HSE06-D3(BJ)//r2SCAN+rVV10 with a ωB97M-V cluster correction run on (101) surface of α-cristobalite SiO2 with 4.9 Q³ silanols per nm², reaction O-Nb(OEt)4* + H2O → O-Nb(OH)(OEt)3* + EtOH (co-reactant's ligand exchange; following O-H* + Nb(OEt)5 → O-Nb(OEt)4* + EtOH; the grafted Nb is bonded to one O and one OH of the surface), simulation cell of area 1.63 nm² (remark: r2SCAN+rVV10 missed its lab check on barriers; the path ends above the lowest product, and the step's own rise may be far lower) finished: largest energy rise from any state to any later state along the reaction coordinate, including product desorption = 1.36 eV